With PBEsol on HSE06 geometries, we obtain for a Ca-for-Hf substitution paired with a Nb-for-Hf substitution (Ca_Hf–Nb_Hf) in baddeleyite-type HfO₂ (charge -2, spin 1/2, about C1 symmetry, nucleus: Ca with 7 O at 2.21 to 2.41 Å, part of the defect, 3.26 Å from the atom with the most spin) (remark: the isotropic part lacks core polarization) an isotropic ⁴³Ca hyperfine coupling a of -0.34 MHz and an anisotropic ⁴³Ca hyperfine constant b (A∥ = a + 2b) of -0.14 MHz.